Simulation summary

SevenNet-0 (machine-learned potential) run on In2GaSb3 (Imm2, No. 44) finished: heat of formation = -0.1 eV per atom
PET-OMat-S (machine-learned potential) run on WGe (P213, No. 198) finished: heat of formation = 0.1 eV per atom
PBE run on WVO4 (P-421m, No. 113) finished: heat of formation = -2.2 eV per atom
r2SCAN run on CuGaTi2Se6 (P4/mmm) (remark: doubtful: it includes the strain energy of another functional's geometry) finished: heat of formation = -0.3 eV per atom
PBE run on Ti4Al2CN (P-3m1, No. 164) finished: heat of formation = -1.0 eV per atom
r2SCAN+SOC run on B2 PdBe (Pm-3m, No. 221) (remark: doubtful: it includes the strain energy of another functional's geometry) finished: heat of formation = -0.6 eV per atom
PET-MAD-S 1.6 (machine-learned potential) run on ordered Sn0.5Ge0.25Si0.25 (P-4m2, No. 115) finished: heat of formation = 0.1 eV per atom
PBEsol+D3(BJ) run on AgInCl4 (C2/m, No. 12) (remark: doubtful: it includes the strain energy of another functional's geometry) finished: heat of formation = -1.0 eV per atom
PBE run on Hf2MoCN2 (P-3m1, No. 164) finished: heat of formation = -1.0 eV per atom
PBEsol run on Pd3Ag3Sn2 (Pmm2, No. 25) (remark: doubtful: it includes the strain energy of another functional's geometry) finished: heat of formation = -0.2 eV per atom
r2SCAN run on IrPtSi2 (Pmc21, No. 26) (remark: doubtful: it includes the strain energy of another functional's geometry) finished: heat of formation = -0.8 eV per atom
PBEsol run on HgCd2Te3 (P3m1, No. 156) finished: heat of formation = -0.3 eV per atom
PBE run on Sc3TiN4 (Pm-3m, No. 221) (remark: doubtful: it includes the strain energy of another functional's geometry) finished: heat of formation = -1.8 eV per atom
AM05 run on LaYAl2O6 (P-3m1, No. 164) (remark: doubtful: it includes the strain energy of another functional's geometry) finished: heat of formation = -3.1 eV per atom
RPBE run on BTaC2 (P63mc, No. 186) finished: heat of formation = 0.5 eV per atom
SevenNet-0 (machine-learned potential) run on Al3Se2S, atomically thin sheet finished: heat of formation = -0.8 eV per atom
PBE+U run on PbFeF4 (I4/mcm, No. 140) finished: heat of formation = -2.6 eV per atom
PBE run on Y2MnCoO6 (P-6m2, No. 187) (remark: not the ground state; doubtful: it includes the strain energy of another functional's geometry) finished: heat of formation = -2.4 eV per atom
PBEsol run on ordered Hf0.5Zr0.5GeO4 (Amm2, No. 38) finished: heat of formation = -2.4 eV per atom
WC run on ordered VGe0.5Sn0.5 (P3m1, No. 156) (remark: doubtful: it includes the strain energy of another functional's geometry) finished: heat of formation = 0.6 eV per atom
optB88-vdW run on Zr5AuSn3 (P63/mcm, No. 193) (remark: doubtful: it includes the strain energy of another functional's geometry) finished: heat of formation = -0.5 eV per atom
PBE+U run on ordered Eu2SnSi1.5Ge0.5 (Amm2, No. 38) finished: heat of formation = -0.5 eV per atom
r2SCAN run on wurtzite aluminum monophosphide (P63mc, No. 186) finished: heat of formation = -0.7 eV per atom; vs experiment: AlP (F-43m): formation enthalpy = -39.8 kcal/mol (298 K)
PET-OMAD-S (machine-learned potential) run on TaAl (Pm-3m, No. 221) finished: heat of formation = 0.1 eV per atom; vs experiment: TaAl (phase not stated): formation enthalpy = -19.2 kcal/mol (298 K)
rVV10 run on AlN (P-6m2), started as WC type finished: heat of formation = -0.7 eV per atom; vs experiment: AlN (hexagonal, P63mc): formation enthalpy = -318.6 kJ/mol
PBEsol run on Pb2ZrHfO6 (P4mm) finished: heat of formation = -2.6 eV per atom
rev-vdW-DF2 run on WNbS2Se2 (P3m1) finished: heat of formation = -0.9 eV per atom
PBE run on TiSiC2 (P63mc, No. 186) finished: heat of formation = -0.1 eV per atom
SevenNet-0+D3(BJ) (machine-learned potential) run on zirconium(IV) silicate (R-3m, No. 166) finished: heat of formation = -2.8 eV per atom; vs experiment: ZrSiO4 (zircon, I41/amd): formation enthalpy = -2033.4 kJ/mol (298 K)
r2SCAN run on tantalum(V) oxide (Cmmm, No. 65), initial space group Cmmm (remark: doubtful: it includes the strain energy of another functional's geometry) finished: heat of formation = -3.1 eV per atom; vs experiment: Ta2O5 (phase not stated): formation enthalpy = -489 kcal/mol, or -3.029 eV/atom (298 K)
r2SCAN run on PbSiP2 (P3m1, No. 156) (remark: doubtful: it includes the strain energy of another functional's geometry) finished: heat of formation = 0.0 eV per atom
PBEsol run on CoRu2Ni (P3m1, No. 156) finished: heat of formation = 0.1 eV per atom